Calculated properties

r²SCAN gives arsenic replacing oxygen (As_O) (5-fold site) in Cs3ReO4 (Imm2) (25% As-doped) a calculated maximum gap around the Fermi energy of 1.784 eV and a calculated energy gap between occupied and unoccupied states of 0.000 eV.